| crystal | case | method | remark | result |
|---|---|---|---|---|
| a-SiO2 (4.1 OH/nm²) | reaction O-H* + O-InEt2* → (O)2InEt* + C2H6 (later ligand exchange; following O-H* + InEt3 → O-InEt2* + C2H6; the grafted In is bonded to one O and one OH of the surface), calculated in a cell of 1.45 square nanometers | RPBE//r2SCAN+rVV10 | not checked against measurements; one patch of a glass that a learned potential made | reaction energy (to the separated products) -0.38 eV; reaction energy (to the separated products, at the best site found) -0.50 eV; reaction energy (to the adsorbed products, before desorption) -0.28 eV; desorption energy of the gaseous product -0.10 eV |
| conversion of adsorbed CHCHCCHCCH and adsorbed oxygen into adsorbed CHCHCCHCC and adsorbed OH on Ir(100) | - | RPBE//rev-vdW-DF2 | not checked against measurements | reaction energy (each species adsorbed separately) 0.16 eV |
| HCOOH(a) → COOH(a) + H(a) on the Pt(111) facet | - | rev-vdW-DF2 | not checked against measurements | reaction energy (each species adsorbed separately) -0.46 eV |
| the reaction Al(CH3)3* → Al(CH3)2* + CH3* on Al/Ni-terminated NiAl(110) precovered with 3.7 (Cp) per nm² | 1.64 nm² cell | r2SCAN+rVV10//rev-vdW-DF2 | this method puts whole depositions too far uphill; it may split as it lands; an adsorbed state may be short-lived | reaction energy (each species adsorbed separately) 0.35 eV |
| reaction Ru(Me-amd)* + H* → Ru* + HMe-amd* on Al/Ru-terminated RuAl(110) | HMe-amd: N,N'-dimethylacetamidine, Me-amd: N,N'-dimethylacetamidinate | r2SCAN+rVV10//rev-vdW-DF2 | this method puts whole depositions too far uphill; the slab's lower magnetic state isn't used | reaction energy (each species adsorbed separately) 0.59 eV |
| Ru(10-10) with a terrace O coverage of 9.8 nm⁻² | etch step *RuO + *O → RuO2(g) (the Ru is an adatom, and takes O from the terrace), simulation cell with a 0.92 nm² cross-section parallel to the surface | RPBE//r2SCAN+rVV10 | not checked against measurements; a structure isn't fully relaxed; another form of the site takes a further ligand with no barrier; its electronic state is in doubt; r2SCAN+rVV10's magnetism here may be an artefact; the open-shell product is less sure | reaction energy (to the separated products) 0.87 eV |
| pristine GaP(110) surface | etch step (*P)2(*PH)GaBr → the surface without it + GaBr(g) (GaBr leaving; once the site has reacted with 1 HBr), simulation cell with a 1.25 nm² cross-section parallel to the surface | HSE06-D3(BJ)//r2SCAN+rVV10 | not checked against measurements | reaction energy (to the separated products) 3.53 eV; desorption energy of the gaseous product 1.41 eV |
| Al(C2H5)Br2* splitting into AlBr2* and C2H5* on the (110) facet of D0₂₃-ZrAl3, Al-terminated | - | RPBE//rev-vdW-DF2 | this method puts whole depositions too far uphill | reaction energy (each species adsorbed separately) 0.11 eV |
| reaction Ti(N(CH3)2)3(NH3)(Cp)* → Ti(N(CH3)2)3(Cp)* + NH3* on N/Ti-terminated TiN(100) | - | optB88-vdW//rev-vdW-DF2 | this method puts whole depositions too far uphill | reaction energy (each species adsorbed separately) -0.17 eV |
| (110) facet of MgF2 | ligand transfer F* + Al(CH3)3 → CH3* + AlF(CH3)2, which hands CH3 to a top Mg atom (originally bonded to 5 F; already with 1 CH3 in place of as many F), simulation cell with a 1.58 nm² cross-section parallel to the surface | rev-vdW-DF2//r2SCAN+rVV10 | not checked against measurements; a state may be metastable | reaction energy (from the separated reactants to the separated products, in the surface's lowest form found) 1.46 eV |
| dissociation of adsorbed CH3C(C)CH into adsorbed CH3CC and CH on the (101) surface of θ-CuAl2, Al/Cu-terminated | - | optB88-vdW//rev-vdW-DF2 | not checked against measurements | reaction energy (each species adsorbed separately) 1.00 eV |
| reaction O2* → 2 O* on Si-terminated ZrSi2(021) (axes c < a < b) | - | optB88-vdW//rev-vdW-DF2 | not checked against measurements | reaction energy (each species adsorbed separately) -5.07 eV |
| reaction MoH2Cp2* → MoH2(cyclo[CCHCHCHCH])(Cp)* + H* on Mo(110) | - | RPBE//rev-vdW-DF2 | this method puts whole depositions too far uphill; an adsorbate's ring lies on the surface, and has nearly left its metal | reaction energy (each species adsorbed separately) -0.92 eV |
| bare hexagonal La2O3(0001) | etch step *La + *OH + HF(g) → *La-F + H2O(g) (HF turning OH into H2O; once the site has reacted with 1 HF), computational cell spanning 1.20 nm² in the surface plane | HSE06-D3(BJ)//r2SCAN+rVV10 | not checked against measurements | reaction energy (from the separated reactants to the separated products) -0.67 eV |
| reaction Al(CH3CH(CH2)CH3)(Cp)* → Al(Cp)* + CH3CH(CH2)CH3* on Al/Cu-terminated η2-CuAl(001) (axes b < c < a) | - | RPBE//rev-vdW-DF2 | this method puts whole depositions too far uphill | reaction energy (each species adsorbed separately) -0.55 eV |
| the reaction HCOOH* → COOH* + H* on Rh(211) precovered with 9.4 CO per nm² | 1.07 nm² cell | RPBE//rev-vdW-DF2 | not checked against measurements; the layer rearranges into a higher form than its reference, and a lower one may exist | reaction energy (each species adsorbed separately) 0.61 eV |
| amorphous Si3N4 surface bearing 4.3 fluorine atoms and 4.3 NH groups per square nanometer | etch step H(g) → H (on the site's neighbour N), with the surface's Si-N parted (the first reaction of H• near the Si-N back bond of (*N)2SiF2; once the site has reacted with 1 HF), near the site: one N that starts bonded to Si at 1.72, Si at 1.74 and Si at 1.77 Å, 1.16 nm² cell | r2SCAN+rVV10 | not checked against measurements; its edge-sharing tetrahedra may be unusually reactive; one patch of a glass that a learned potential made; one site of one small amorphous model; the surface is metastable, as it has a lower form | reaction energy (from the separated reactants to the product) -0.27 eV |
| CH3F(a) → CH3(a) + F(a) on CoSi2(110)-Co/Si | - | RPBE//rev-vdW-DF2 | not checked against measurements | reaction energy (each species adsorbed separately) -1.64 eV |
| the reaction SiCl3CH3* → CH3* + SiCl3* on Si-terminated Mo5Si3(110) | - | rev-vdW-DF2 | not checked against measurements | reaction energy (each species adsorbed separately) -0.66 eV |
| the reaction Hf(N(CH3)2)3(Cp)* + H* → Hf(N(CH3)2)2(Cp)* + HN(CH3)2* on Hf/N-terminated HfN(100) | - | r2SCAN+rVV10//rev-vdW-DF2 | this method puts whole depositions too far uphill | reaction energy (each species adsorbed separately) -0.29 eV |
| surface decomposition of CH3CH(CH2)CH3* to CH3C(CH2)CH3* + H* on the Al termination of Ni2Al3(10-11) | - | rev-vdW-DF2 | not checked against measurements | reaction energy (each species adsorbed separately) -0.17 eV |
| reaction Mo(N(CH3)2)4* + H* → Mo(N(CH3)2)3* + HN(CH3)2* on Si-terminated hexagonal MoSi2(10-11) | - | rev-vdW-DF2 | this method puts whole depositions too far uphill | reaction energy (each species adsorbed separately) -1.23 eV |
| glassy GeS2 | reaction S-S + CH3OH → S-OCH3 + H-S of one molecule with one S-S bond, representative 2.05 Å S–S bond, attacked S with 1 S + 1 Ge neighbours, leaving S with 1 S + 1 Ge at 93° to the bond | PBE0-D3(BJ) on r2SCAN+rVV10 geometries | the same calculation in r2SCAN+rVV10 missed its lab check on reaction energies; a learned potential made the glass | reaction energy (from the free gas and the empty glass, negative if favourable) 0.83 eV |
| hydrogen transfer from adsorbed C2H5 to the Si-terminated HfSi(210) surface (b < c < a setting) to form adsorbed CH3CH | - | r2SCAN+rVV10//rev-vdW-DF2 | not checked against measurements | reaction energy (each species adsorbed separately) -0.41 eV |
| Si(100)-(2×1):F with one F on each dimer atom | etch step (*O)2(*SiF)SiF + F(g) → (*O)2SiF2 + *SiF• (F• breaking the Si-Si dimer bond; O inserted in two of its back bonds), simulation cell with a 1.18 nm² cross-section parallel to the surface | r2SCAN+rVV10 | not checked against measurements | reaction energy (from the separated reactants to the product) -4.44 eV |
| bond scission step NiCl2* → NiCl* + Cl* on the Ni/Si-terminated (111) facet of NiSi at an initial coverage of 2.6 H* per nm² | 1.16 nm² of surface per periodic cell | RPBE//rev-vdW-DF2 | this method puts whole depositions too far uphill; the layer rearranges into a higher form than its reference, and a lower one may exist; it may split as it lands | reaction energy (each species adsorbed separately) -0.30 eV |
| dissociation of adsorbed Si3H8 into SiH3SiHSiH3* and H* on Si-terminated Mo3Si(110) bearing 3.7 PF3 per nm² | 1.35 nm² of surface per periodic cell | rev-vdW-DF2 | not checked against measurements; the layer rearranges into a higher form than its reference, and a lower one may exist | reaction energy (each species adsorbed separately) -0.11 eV |
| Si32P4O74 model of phosphosilicate glass with one phosphorus atom per eight silicon atoms | reaction P-O + HBr → P-Br + H-O of one molecule with one P-O bond, for one 1.6 Å P–O bond chosen for its low-energy transition state, attacked P coordinated by 4 O, leaving O by 2 P, P–O–P angle 133° | r2SCAN on r2SCAN+rVV10 geometries | the same calculation in r2SCAN+rVV10 missed its lab check on reaction energies; the glass is a bond-switching model | reaction energy (from the free gas and the empty glass, negative if favourable) 1.21 eV |
| CNH2* dissociation into NH2* and C* on the Al/Co-terminated CoAl(110) surface | - | rev-vdW-DF2 | not checked against measurements | reaction energy (each species adsorbed separately) 0.24 eV |
| amorphous ZnSnO3 | reaction Sn-O + H2 → Sn-H + H-O of one molecule with one Sn-O bond, at one 2 Å bond picked as typical, with the attacked Sn bonded to 5 O, and the leaving O to 2 Sn and 1 Zn at angles of 126° and 132° to the bond | PBE0-D3(BJ) on r2SCAN+rVV10 geometries | the same calculation in r2SCAN+rVV10 missed its lab check on reaction energies; a learned potential made the glass; the search is unsure in glasses with a metal; reducing the cations instead may be far more favourable; the attacked bond doesn't fully break | reaction energy (from the free gas and the empty glass, negative if favourable) 0.90 eV |
| reaction SiH2I2* → SiHI2* + H* on Co/Si-terminated CoSi(100) precovered with 1.9 (Cp) per nm² | 1.56 nm² of surface per periodic cell | optB88-vdW//rev-vdW-DF2 | not checked against measurements; it may split as it lands | reaction energy (each species adsorbed separately) 0.08 eV |
| H elimination from adsorbed SiH2Cl2 to adsorbed SiHCl2 on Si-terminated PtSi(011) (lattice axes b < a < c) carrying 17.7 Pt/nm² | 1.58 nm² of surface per periodic cell | optB88-vdW//rev-vdW-DF2 | not checked against measurements; an adsorbed state may be short-lived; it may split as it lands | reaction energy (each species adsorbed separately) -1.17 eV |